First-principles data

| formula | system | method | remark | eQV_zz/h for ³⁵Cl [MHz] | quadrupole asymmetry parameter |
|---|---|---|---|---|---|
| monoclinic ZrO2 | complex formed by substitutional Cl on the O site and a F interstitial defect, charge -1, spin 1/2, on the O site with 3 Zr at a mean 2.09 Å, about C1 symmetry, nucleus: Cl with 4 Zr at 2.48 to 2.85 Å, 5 O at 2.54 to 2.82 Å and 1 F at 2.55 Å, part of the defect, 2.48 Å from the atom with the most spin | HSE06 hybrid DFT | the sign means little, as η is near 1 | -11.6 | 1 |